Compound; Symmetry; Method; Result
AlGdNi; P6̄2m, no. 189; PBEsol; "current-weighted average electron MFP ⟨ℓ⟩ at room temperature 3.8 nm; current spin polarization (majority spin positive) 3 %"
double perovskite Ba₂MnO₆Re; -; PBEsol; "current-weighted average electron MFP ⟨ℓ⟩ at room temperature 2.2 nm; current spin polarization (majority spin positive) -69 %"
Fe2Zn; P-3m1; PBEsol; "current-weighted average electron MFP ⟨ℓ⟩ at room temperature 14 nm; current spin polarization (majority spin positive) 47 %"
GdNiGe2; Cmcm; PBEsol; "current-weighted average electron MFP ⟨ℓ⟩ at room temperature 6.0 nm; absolute value of the transport spin polarization 0.0 %"
Heusler Co₂GeTi; -; PBEsol; "current-weighted average electron MFP ⟨ℓ⟩ at room temperature 6.3 nm; current spin polarization (majority spin positive) 100 %"
D03-ordered AlFe₃; -; PBEsol; "current-weighted average electron MFP ⟨ℓ⟩ at room temperature 10 nm; current spin polarization (majority spin positive) 51 %"
L12 Pd₃V; -; PBEsol; "current-weighted average electron MFP ⟨ℓ⟩ at room temperature 3.0 nm; absolute value of the transport spin polarization 0.0 %"
EuRhSi₃; I4mm, no. 107; PBEsol; "current-weighted average electron MFP ⟨ℓ⟩ at room temperature 8.9 nm; absolute value of the transport spin polarization 0.0 %"
C1b MnRhSb; -; PBEsol; "current-weighted average electron MFP ⟨ℓ⟩ at room temperature 5.5 nm; current spin polarization (majority spin positive) 50 %"
Fe₆GaGe; P4/mmm, no. 123; PBEsol; "current-weighted average electron MFP ⟨ℓ⟩ at room temperature 26 nm; current spin polarization (majority spin positive) 40 %"
Ba₂NiO₆Os; Fm3̄m, no. 225; PBEsol; "current-weighted average electron MFP ⟨ℓ⟩ at room temperature 7.1 nm; current spin polarization (majority spin positive) -37 %"
GdGe₂Ru₂; I4/mmm, no. 139; PBEsol; "current-weighted average electron MFP ⟨ℓ⟩ at room temperature 6.6 nm; current spin polarization (majority spin positive) 17 %"